First-principles data

We ran r²SCAN on triclinic CuTb₂Ge₄O₁₂(111) [P1̄, No. 2] (outermost layer GeO, subsurface O) and found that its E_surf is 0.84 J/m2.